rhombohedral ZrInSeS (R3m) / HSE06 / E_f -1.17 eV/atom
trigonal NaGaTe2 (P-3m1) / BEEF-vdW / E_f -0.44 eV/atom
CdSnGeZnSe4 (Pm) / MACE-MPA-0 (machine-learned potential) / E_f -0.45 eV/atom
tetragonal Ni4AuGa3 (P4/mmm) / SevenNet-l3i5 (machine-learned potential) / E_f -0.29 eV/atom